{"formula": "YGeTe₄", "sg": "P4/nmm", "xc": "optB86b-vdW", "net magnetic moment [μB per atom]": 0.00}
{"formula": "Ti₂OBr₆", "sg": "Pa3̄", "xc": "HSE06 hybrid DFT", "volume [Å³ per atom]": 52.0}
{"formula": "CaLaPt", "sg": "P4/mmm", "case": "(111) surface", "xc": "r2SCAN meta-GGA", "work function [eV]": 2.91}
{"formula": "HgCdTe2", "sg": "I-42d", "xc": "HSE06 hybrid DFT", "calculated band gap [eV]": 0.70}